Simulation summary

At the transition-state theory on rev-vdW-DF2//r2SCAN+rVV10 (no better than guessing on published processes) level, the initial uptake of HfCl4 after the inhibitor (dimethylamino)trimethylsilane (100 Pa; a full layer wherever it stays) on uncovered Cu(111) compared with a SiOCH surrogate, methylated amorphous SiO₂ carrying 2.8 Si-bound CH₃ and 1.4 OH per nm² (precursor at 10 Pa) (remark: this method missed its lab check on sticking probabilities; first steps on ideal surfaces, not a film's selectivity; one patch of a glass that a learned potential made; the limits are for a further step that takes 1 s or no time; the slab may have a lower form; this approach missed its lab check on selectivity) shows a log10 uptake-rate ratio, Cu(111) over SiOCH, at 150 °C (lower bound) of -1.6, a log10 uptake-rate ratio, Cu(111) over SiOCH, at 250 °C (lower bound) of -3.6, a log10 uptake-rate ratio, Cu(111) over SiOCH, at 350 °C (lower bound) of -5.0, an upper limit of log10(R_Cu(111)/R_SiOCH) for uptake at 150 °C of 7.2, an upper limit of log10(R_Cu(111)/R_SiOCH) for uptake at 250 °C of 6.5 and an upper limit of log10(R_Cu(111)/R_SiOCH) for uptake at 350 °C of 6.0.